Computed values

When Al4PAs2Sb [Amm2] is calculated with PBEsol, the m$_{h}$* (harmonic average over directions) is 0.230 m_e.
When orthorhombic lanthanum aluminum oxide [#74] is calculated with PBEsol (remark: doubtful), the m$_{h}$* (harmonic average over directions) is 1.543 m_e.